Simulation summary

When orthorhombic Al5ZnSc6(010) surface (space group Cmmm) (7.1 Å film) is calculated with SG4, the calculated band gap is 0.00 eV.
When tetragonal Rh3TiSc2(101) surface (space group P4/mmm) (11.9 Å film) is calculated with PBEsol, the work function is 3.61 eV.
We ran r2SCAN on Pd2InSb (space group P21/c) and found that its volume is 19.5 Å³/atom.
We ran HSE06 on tetragonal HfNi2Ge2(100) surface (space group I4/mmm) (5.7 Å film) (remark: doubtful) and found that its density of states within about 0.2 eV of the Fermi level is 0.454 states/eV per atom.
When Zn substituting for Ag in AgNi2AsO6 (space group R3) (1 in 4) is calculated with PBEsol, the calculated gap between filled and empty levels is 0.000 eV.
We ran LDA on the (11-20) surface of InGa4P5 (space group R3m) (5.9 Å film) and found that its ionization energy is 5.56 eV.
When Nb substituting for Ta in HfTaN (space group P4/nmm) (1 in 8) is calculated with HSE06, the density of states within about 0.4 eV of the Fermi level is 0.346 states/eV per atom.
We ran HSE06 on an I_Br center (4-fold site) in tetragonal Li2CsBr3 (space group P-4m2) (1 in 24) and found that its lattice constant a is 4.273 Å, its lattice constant c is 10.08 Å, its mean distance from the doped site to its 4 nearest neighbours is 2.730 Å and its change in volume per atom is 1.072 %.
We ran LAK on a neutral V_Ba center (3-fold site) in monoclinic Ba2GeNAs (space group P21/m) (40-atom cell, from the pure elements) (remark: doubtful: it includes the strain energy of another functional's geometry) and found that its defect formation energy is 3.38 eV.
When a neutral Sc_Mg center in tetragonal Sc2La5Mg (space group I4mm) (32-atom cell, from the pure elements) is calculated with BEEF-vdW (remark: doubtful: it includes the strain energy of another functional's geometry), the defect formation energy is 0.12 eV.
When rhombohedral Nb2CSb (space group R-3m) is calculated with r2SCAN, the density of states within about 0.2 eV of the Fermi level is 0.660 states/eV per atom and the mean Fermi velocity is 4.312 10⁵ m/s.
We ran r2SCAN+D3(BJ)-ATM on V substituting for Nb (site 1 of 2) in Nb5MoSn2 (space group P-4m2) (20% V) and found that its density of states within about 0.4 eV of the Fermi level is 0.975 states/eV per atom.
We ran HSE12s on monoclinic In2B2PAs3(010) surface (space group Cm) (5.6 Å film) and found that its calculated smallest direct gap is 0.622 eV.
When a neutral Hf vacancy (next to 6 C) in Hf3AlCN (space group P-3m1) (48-atom cell) is calculated with r2SCAN, the mean outward shift of the defect site's first shell of neighbours is 0.109 Å and the largest shift of a host atom is 0.111 Å.
When a Sb_Si center (4-fold site) in tetragonal Si5C3 (space group I-42m) (2.5% Sb) is calculated with HSE06, the calculated widest gap near the Fermi level is 0.589 eV and the calculated gap between filled and empty levels is 0.000 eV.
When a neutral V_In center (site 1 of 2) in tetragonal SnIn3Pd12 (space group P4/mmm) (32-atom cell) is calculated with PBEsol, the density of states within about 0.4 eV of the Fermi level is 0.797 states/eV per atom.
We ran GAM on a neutral Ir_Sn center in tetragonal SnIr2U2 (space group P4/mbm) (30-atom cell) and found that its density of states within about 0.4 eV of the Fermi level is 2.057 states/eV per atom, its spin polarisation near the Fermi level is 68.33 %, its net spin moment of the cell is 23.48 μB and its largest spin moment on one atom is 2.055 μB.
We ran PBEsol on tetragonal Cu5Ag2(100) surface (space group I4/mmm) (4.1 Å film) and found that its surface energy is 1.62 J/m2.
When the (100) surface of InAl4PSb4 (space group I-4) (19.2 Å film) is calculated with HSE06, the electron affinity is 4.17 eV.
We ran HISS on a freestanding sheet of monoclinic CrLiBr4 (space group P2/m) (2 layers) and found that its mean electron mass is 0.96 m_e.
When tetragonal AgCoY2(110) surface (space group P4/mmm) (4.7 Å film) is calculated with PBEsol, the surface energy is 1.02 J/m2.
We ran WC on a (110) film of SrSiAs2 (about 10 Å thick (on the ordered crystal's own axes)) and found that its ionization energy is 4.13 eV.
When orthorhombic ferrous sulfate (space group Pmn21) is calculated with r2SCAN+rVV10 (remark: not the ground state), the largest spin moment on one atom is 3.570 μB. As measured, FeSO4 (orthorhombic, Cmcm) has an ordered moment of 4.1 μB (for Fe, 4.2 K).
We ran r2SCAN+D4 on a neutral I_Te center in vacancy-ordered double perovskite rubidium hexaiodotellurate (space group P4/mnc) (36-atom cell) and found that its net spin moment of the cell is 1 μB and its largest spin moment on one atom is 0.303 μB.